DFT results

hexagonal zirconium cobalt silicide (Zr<sub>6</sub>CoSi<sub>2</sub>) in P-62m by r2SCAN meta-GGA → magnetization M 0.0 Bohr magnetons per atom
triclinic C<sub>18</sub>H<sub>12</sub>CuKN<sub>2</sub>O<sub>2</sub> in P-1 by HSE06 hybrid DFT → calculated bandgap energy 2.3 eV
monoclinic radium lead sulfide (RaPb<sub>5</sub>S<sub>6</sub>) in C2/m by r2SCAN+rVV10 → V<sub>zz</sub>(Ra) -7.02 ×10²¹ V/m², asymmetry parameter η of the Ra EFG tensor 0.10
orthorhombic manganese vanadium oxide (MnVO<sub>4</sub>) in Cmcm by r2SCAN+U shifted to the HSE06 gap → n<sub>a</sub>(589 nm) 2.32, refractive index n<sub>b</sub> at 589 nm 2.44, refractive index n<sub>c</sub> at 589 nm 2.25